Computed values

r²SCAN run on Mo3MnGa2C2 (molybdenum manganese gallium carbide) [P3m1, no. 156] finished: lattice parameter along the a axis = 3.032 Å, c-axis lattice parameter = 12.91 Å, ρ = 8.179 g/cc, nearest-neighbor distance averaged over all atoms = 2.238 Å
rVV10 run on C2H6Cl5TaS [Cmc21, no. 36] finished: calculated energy gap = 2.4 eV
GGA-PBEsol run on LiAlW2O8 (lithium aluminum tungsten oxide) [P-3m1, no. 164] finished: refractive index at 193 nm = 2.256, imaginary refractive index (193 nm) = 0.836, directionally averaged long-wavelength refractive index = 1.850, linear birefringence (e-ray index minus o-ray index) = -0.078
EV93 run on ZrHfCu [P4/mmm] finished: D(E) averaged from about 0.2 eV below to about 0.2 eV above EF = 0.542 states/eV per atom
LDA+U run on SrCrF4 (strontium chromium fluoride) [I4/mcm, no. 140], AFM stacking of FM (101) layers (remark: doubtful: it includes the strain energy of another functional's geometry) finished: energy relative to the FM-initialized state = -0.93 meV per Cr atom
LDA run on ZrNiGe4 (zirconium nickel germanide) [P4/mmm, no. 123], biaxially strained by +2% in the (001) plane finished: D(E) averaged from about 0.2 eV below to about 0.2 eV above EF = 0.445 states/eV per atom
GGA-PBEsol run on ScInAl2N4 (scandium indium aluminum nitride) [Cmmm, no. 65] (remark: doubtful) finished: harmonic average of the effective mass of holes over crystal directions = 0.497 mₑ
LDA run on Mn6Ge2P [P-62m, no. 189], ferromagnetic configuration finished: magnetic moment per atom = 1.0 Bohr magnetons per atom
M08-SO run on AuAlO2 (gold aluminum oxide) [Pna21, no. 33] finished: calculated energy gap = 5.9 eV
r²SCAN run on Cs3RbRhO4 (cesium rubidium rhodium oxide) [Cm, no. 8], +3.6% shear, axes [010] and [100] finished: magnetic moment per atom = 0.3 Bohr magnetons per atom
HSE run on Pb4Ga4GeS12 [P-421c], +2.4% biaxial strain in the (001) plane finished: lattice strain Δd/d0 of the (001) planes = -1.611 %
Stillinger-Weber (force field) run on Cd5Hg2Te7 (cadmium mercury telluride) [R3m, no. 160] finished: lowest zone-center optical phonon frequency (negative if imaginary) = 19.27 cm-1
vdW-DF-cx run on CaLaZn intermetallic [I4mm, no. 107] finished: D(E) averaged from about 0.2 eV below to about 0.2 eV above EF = 0.789 states/eV per atom, mean Fermi velocity ⟨vF⟩ = 3.088 10⁵ m/s, arithmetic mean of the Voigt and Reuss shear moduli = 24.03 GPa, Hill-averaged Young's modulus = 58.88 GPa, elastic modulus C11 = 61.50 GPa, elastic modulus C12 = 17.40 GPa
r²SCAN run on Au2GeO3 [Cc] finished: me* = 0.58 mₑ
r²SCAN run on SrCdCr2O8 (strontium cadmium chromium oxide) [I-4m2, no. 119] finished: formation enthalpy = -2.1 eV per atom
PBEsol+DMFT run on CrMoAs2 (chromium molybdenum arsenide) [Pmc21, no. 26] finished: maximum long-time d-shell magnetic moment in the paramagnetic phase = 1.072 μB, maximum instantaneous local moment of a d shell = 2.260 μB, quasiparticle mass renormalization = 1.760